Pd12S2SeTe in Imm2; hybrid DFT (HSE06) (remark: doubtful: the cell and its end members may not have kept one structure); energy relative to the composition-weighted average of Pd6SeS and Pd6TeS in their Amm2 forms -0.869 meV per atom